When the MoSi2(110) surface step SiHCl2(a) → SiHCl(a) + Cl(a) (tetragonal phase, Mo/Si-terminated) is calculated with r2SCAN+rVV10//rev-vdW-DF2 (remark: the same calculation in rev-vdW-DF2 missed its lab check), the forward barrier Ea,fwd, referenced to the adsorbed reactant is 0.10 eV. When MoOCl4* → MoOCl3* + Cl* on Mo(110) precovered with 5.3 O/nm² (periodic surface cell of 1.12 square nanometres) is calculated with optB88-vdW//rev-vdW-DF2 (remark: the same calculation in rev-vdW-DF2 missed its lab check on clean surfaces' barriers; the layer rearranges into a higher form than its reference, and a lower one may exist; an adsorbed state may be short-lived; it may split as it lands), the forward barrier Ea,fwd, referenced to the adsorbed reactant is 0.01 eV.